First-principles data

formula  case  method  remark  Nb segregation energy relative to the central layer of the film, negative for favorable segregation [eV per Nb]
m-ZrO2 (-111) slab in vacuum (P21/c, 6 cation layers)  bare slab, 1 Nb substituting Zr plus 1 N substituting O per 44 Å², dopants in the outermost cation plane  one-shot HSE06 on r2SCAN+rVV10 orbitals and geometries  the same calculation in r2SCAN+rVV10 missed its lab check  -0.497